Crystal  Symmetry  Case  Method  Electron affinity [eV]
orthorhombic As₃Ga₂In  Imm2  (100) face, 10.2 Å thick film  PBE+D3(BJ)  4.05
tetragonal Cs₂I₆Pd  I4/mmm  (100) face, 9.2 Å thick film  PBEsol  4.90